crystal & space group & method & remark & result \\
\hline
Ru3RhTl4O14 & Pmna, #53 & r2SCAN & - & energy required to liberate one O2 molecule 2.00 eV per molecule; weight fraction released as O2 in the first step 1.2 % \\
Sn8W8O33 & P1 & r2SCAN+U & the crystal is unstable & energy required to liberate one O2 molecule 4.15 eV per molecule \\
CoGeTeO6 & Cm, #8 & r2SCAN+U & the crystal is unstable & energy required to liberate one O2 molecule 1.72 eV per molecule \\
Ba2NiNbO6 & R3m & r2SCAN+U & the crystal is unstable & energy required to liberate one O2 molecule 1.57 eV per molecule \\
clinopyroxene CoGeO3 & - & r2SCAN+U & the crystal is unstable & energy required to liberate one O2 molecule 5.23 eV per molecule \\
Ru3MnTl4O14 & R-3m, #166 & r2SCAN & - & energy required to liberate one O2 molecule 1.23 eV per molecule; weight fraction released as O2 in the first step 0.7 % \\
WFe2MgSr6O14 & C2, #5 & r2SCAN+U & the crystal is unstable & energy required to liberate one O2 molecule 1.77 eV per molecule \\